First-principles data

- clean bixbyite In2O3(111) surface, surface In atom (bonded to 5 O, and to F of the adsorbate; 0.8 Å below the adsorbate-free surface's top heavy atom; one of 2 alike) beside reacted F2 (split into 2 × F (on In)), adsorbed at a surface density of 0.56 × 10¹⁴ per cm²: PBEsol ΔSCF on r2SCAN+rVV10 geometries (remark: its lab check passed, but had no case like this; other products may be lower) In 3d5/2 relative binding energy (substrate line set to zero) -0.03 eV